Calculated properties

Si-Si oxidation step for Si in HF/H<sub>2</sub>O<sub>2</sub>/H2O solution (cluster model: SiH(SiH<sub>3</sub>)F-SiH<sub>3</sub>), multi-step oxidation pathway, 3 extra explicit waters, 1 mol L⁻¹ pre-associated etchant by DLPNO-CCSD(T)/CBS//B3LYP-D4 plus ωB97M-V/SMD solvation (remark: this method missed its lab check) => ΔG(INT) vs. separated reactants (adduct, 25 °C) 55.2 kJ/mol, ΔG of the second saddle point relative to separated reactants, 2 new Si-O bonds, Si-Si and O-O bond rupture, 25 °C 87.6 kJ/mol, ΔG<sub>PC</sub> relative to isolated reactants (T = 25 °C) -512.2 kJ/mol